First-principles data

Task: estimate the rev-vdW-DF2 result for Ru(CO)5 adsorbed on the Ru(0001) surface precovered with 7.5 × 10^14 NH/cm² (lateral cell area: 1.59 nm²) (remark: a ligand is bound by another atom than usual; an adsorbed state may be short-lived; it may split as it lands; the layer has a lower arrangement that the search missed).
Answer: net Bader charge of the adsorbate -1.47 e, work function change upon adsorption, ΔΦ 1.04 eV and highest-frequency harmonic mode of the adsorbate 1994 cm^-1